* Zr2Ni2Au (space group P4/mbm, No. 127), W dopant on a Zr site, 1 of 12 replaced: r²SCAN cell length a 6.967 Å, c lattice constant 3.305 Å, average distance from the dopant site to its 6 nearest neighbors 2.504 Å, ΔV_atom/V_atom -1.244 %
* Mg3Ir2RhGa3 (10-10) (space group P-62m, No. 189), slab thickness = 12.6 Å: DFT-LDA near-Fermi-level density of states (DOS, window half-width ≈ 0.2 eV) 0.378 states/eV per atom